| Formula | Symmetry | Case | Method | Result |
|---|---|---|---|---|
| Sr2PtAl | R3m | - | DFT-PBEsol | average DOS within approximately ±0.2 eV of the Fermi level 0.827 states/eV per atom; ⟨v_F⟩ 4.082 10⁵ m/s; Hill shear modulus 6.62 GPa; VRH-averaged elastic modulus E 18.31 GPa; elastic stiffness constant C11 51.34 GPa; elastic stiffness constant C12 37.98 GPa |
| CuAlSnSe4 | I-4 | +2% biaxial strain in the (001) plane, other dimensions held | PET-OMAD-S (machine-learned potential) | ΔE vs. the undeformed cell 4.194 meV per atom; mean biaxial stress (tension positive) 1.326 GPa |